Simulation summary

PET-OMat-S (machine-learned potential) predicts that Mn3Ru3AsP2 [P-62m] has a ΔE_f of -0.38 eV/atom.